DFT results

Calculations on chromium orthovanadate-III with Boltzmann equation in r2SCAN+U yield a proportion of κ_lat carried by intermode tunnelling at 300 K calculated with r2SCAN+U of 0.83 % and a r2SCAN+U average phonon linewidth-to-frequency ratio at 300 K of 0.6 %.
Calculations on perovskite FeMn₂SbO₆ with Boltzmann equation in r2SCAN+U yield a proportion of κ_lat carried by intermode tunnelling at 300 K calculated with r2SCAN+U of 19.34 % and a r2SCAN+U average phonon linewidth-to-frequency ratio at 300 K of 3.2 %.
Calculations on yttrium nickel manganite (Y₂NiMnO₆) (P2₁/c, #14) with Boltzmann equation in r2SCAN+U yield a proportion of κ_lat carried by intermode tunnelling at 300 K calculated with r2SCAN+U of 5.61 % and a r2SCAN+U average phonon linewidth-to-frequency ratio at 300 K of 1.6 %.